Calculated properties

DFT-PBEsol gives the band of the symmetric C-H stretch of CH2 bonded to C and Si (one mode per cell) at the reacting site after the step O-H* + Si(nPr)Cl3 → O-Si(nPr)Cl2* + HCl on α-cristobalite SiO<sub>2</sub>(101) slab bearing 4.9 single silanols (≡Si-OH) per square nanometer of surface (computational cell 1.6 nm² in area) (remark: not checked against measurements; the product may have lower forms; rough, from few k-points) an infrared intensity per cell, sum of the two in-plane polarizations of 1.6 km/mol.
r²SCAN+rVV10 predicts that the band of the Si-H stretch of SiH bonded to Ge and two Si (one mode per cell) at the reacting site before the step Si2H6(g) → Si2H5* + H* (at two bonded surface atoms (bare Ge and bare Ge)) on otherwise hydrogen-covered silicon (110) face (computational cell 1.3 nm² in area) (remark: not checked against measurements; this method's intensities are noisy on Si and Ge, and weak ones by twofold or more) has a per-cell infrared absorption intensity for light polarized normal to the surface of 10 km/mol.